Simulation summary

With DFT (r2SCAN), we obtain for the (N_O–Si_Y) defect complex in C-type Y₂O₃ (q = -2, 6-fold coordinated Y site, host Y–O bond lengths 2.25–2.33 Å) a Bader charge of Y (one atom 3.5 Å from the defect's centre) of 2.12 e, a Bader charge of Y (one atom 3.6 Å from the defect's centre) of 2.14 e, a Bader charge of O (one atom 3.6 Å from the defect's centre) of -1.43 e, a Bader charge of O (one atom 3.8 Å from the defect's centre) of -1.47 e, a Bader charge of Y (one atom 4.0 Å from the defect's centre) of 2.20 e and a Bader charge of O (one atom 4.0 Å from the defect's centre) of -1.47 e. With r2SCAN+rVV10, we obtain for one Y atom on a free-standing 1H-MoTe₂ sheet with an isolated Mo vacancy (at its landing site) a Bader charge of Y of 1.59 e, a Hirshfeld moment of Y of 0.01 μB, a net spin moment of 1 μB and a shortest Y-Te distance of 2.78 Å. With DFT (r2SCAN), we obtain for Mo-site Y in amorphous Mo₂C (average over sites) (remark: a learned potential made the glass) a Bader charge of Y of 1.41 e, a Bader volume of Y of 12.7 Å³, a magnetic moment of Y of 0 μB and a distance from Y to its nearest atom of 2.38 Å. With DFT (r2SCAN), we obtain for the (Y_Hf–Y_Zr) defect complex in ZrHfO₄ (Pc) (polar orthorhombic phase, Hf and Zr in alternate (001) planes, charge 0, atom: Y with 7 O at 2.17 to 2.38 Å, part of the defect) a Bader charge of Y (ground state) of 2.24 e.